Simulation summary

With r2SCAN+rVV10//rev-vdW-DF2, we obtain for Al(acac) adsorbed on Pt(111) (acac: acetylacetonate) (remark: the same calculation in rev-vdW-DF2 missed its lab check) a formation energy (against Al(s), CH4(g), H2O(g) and H2(g)) of 1.44 eV.
With PBEsol (partly with r2SCAN force constants) + T-matrix and Boltzmann transport, we obtain for a substitutional bismuth impurity at the aluminum site in corundum (alumina) (charge +2, defect conc. 1E20 cm-3, w/o free-carrier scattering) (remark: the same calculation in r2SCAN missed its lab check on dopants that give free carriers; the defect's scattering is probably a little low) a mean phonon-defect scattering rate (2 THz) of 8.1 ns⁻¹, a mean phonon-defect scattering rate (3 THz) of 230 ns⁻¹, a mean phonon-defect scattering rate (4 THz) of 380 ns⁻¹, a mean phonon-defect scattering rate (6 THz) of 110 ns⁻¹, a mean phonon-defect scattering rate (8 THz) of 130 ns⁻¹ and a mean phonon-defect scattering rate (12 THz) of 180 ns⁻¹.
With DFT-HSE06, we obtain for interstitial hydrogen complexed with a substitutional beryllium impurity at the boron site in cubic boron nitride (energetically preferred configuration in each charge state) (remark: the pair may not be bound; not checked against measurements) a change in formation energy at a hydrostatic volume change of -1.5% (charge -2, Fermi level at the valence band top) of 298 meV, a change in formation energy at a hydrostatic volume change of +1.5% (charge -2, Fermi level at the valence band top) of -298 meV, a change in formation energy at -2% biaxial strain in the (001) plane in the most favourable orientation (charge -2, Fermi level at the valence band top) of 369 meV, a change in formation energy at +2% biaxial strain in the (001) plane in the most favourable orientation (charge -2, Fermi level at the valence band top) of -1010 meV, a change in formation energy at -1% strain under uniaxial stress along [110] in the most favourable orientation (charge -2, Fermi level at the valence band top) of 20 meV and a change in formation energy at +1% strain under uniaxial stress along [110] in the most favourable orientation (charge -2, Fermi level at the valence band top) of -292 meV.
Calculations on the aqueous cleavage of the Si-O bond of SiF3-OSi(OH)3 (a cluster model of SiO2) by H3PO4 (6 further explicit waters, etchant at 1 mol/L, associative path) with PBE0-D3(BJ)/SMD//B3LYP-D4 (remark: this method missed its lab check; no saddle was found, so a constrained structure stands in for it) yield a Gibbs energy of the first transition state relative to the separated reactants (Si-O forms, 25 °C) of 22.5 kJ/mol.